First-principles data

- SrCu3S3 (P6_3/m): DFT (r2SCAN) width of the hyperbolic region 0.28 eV, average interband dielectric loss factor ε″ over the 800–2500 nm band 6.6
- CaLa2Al9 (R-3m): DFT (r2SCAN) width of the hyperbolic region 0.00 eV, average interband dielectric loss factor ε″ over the 800–2500 nm band 63
- CaPtAl2 (Cmcm): DFT (r2SCAN) width of the hyperbolic region 0.00 eV, average interband dielectric loss factor ε″ over the 800–2500 nm band 30
- K3LiZn2F9 (P-3m1): DFT (r2SCAN) width of the hyperbolic region 0.00 eV, average interband dielectric loss factor ε″ over the 800–2500 nm band 3.9
- Ba2SnTaO6 (I4/m): DFT (r2SCAN) width of the hyperbolic region 0.00 eV, average interband dielectric loss factor ε″ over the 800–2500 nm band 0.04
- Ba3Au2In9 (Immm): DFT (r2SCAN) width of the hyperbolic region 0.00 eV, average interband dielectric loss factor ε″ over the 800–2500 nm band 46
- TaNb12Ir3 (Pmmm): DFT (r2SCAN) width of the hyperbolic region 0.00 eV, average interband dielectric loss factor ε″ over the 800–2500 nm band 68
- NiPd6Cu (P4/mmm): DFT (r2SCAN) width of the hyperbolic region 0.00 eV, average interband dielectric loss factor ε″ over the 800–2500 nm band 49
- Sc5S2 (C2/c): DFT (r2SCAN) width of the hyperbolic region 0.00 eV, average interband dielectric loss factor ε″ over the 800–2500 nm band 31
- Y3Mg3CuAgAl (P-6): DFT (r2SCAN) width of the hyperbolic region 0.00 eV, average interband dielectric loss factor ε″ over the 800–2500 nm band 37
- SrCu3Al5 (Cmcm): DFT (r2SCAN) width of the hyperbolic region 0.00 eV, average interband dielectric loss factor ε″ over the 800–2500 nm band 40
- YPdAl (Pbcm): DFT (r2SCAN) width of the hyperbolic region 0.00 eV, average interband dielectric loss factor ε″ over the 800–2500 nm band 43
- rhombohedral LaMnO3: r2SCAN+U width of the hyperbolic region 0.00 eV, average interband dielectric loss factor ε″ over the 800–2500 nm band 3.9
- YPtZn3 (P2_1/m): DFT (r2SCAN) width of the hyperbolic region 0.00 eV, average interband dielectric loss factor ε″ over the 800–2500 nm band 44
- La3Al2 (Immm): DFT (r2SCAN) width of the hyperbolic region 0.00 eV, average interband dielectric loss factor ε″ over the 800–2500 nm band 38
- Co6Ge2P (P-62m): DFT (r2SCAN) width of the hyperbolic region 0.00 eV, average interband dielectric loss factor ε″ over the 800–2500 nm band 39